r2SCAN+rVV10 predicts that monolayer MoTe$_{2}$ with an adsorbed Ta_4 cluster (adsorbed without reacting with the surface) (remark: this method missed its lab check; the flat form isn't level) has an E(heaped or upright) − E(flat-lying) of -0.91 eV.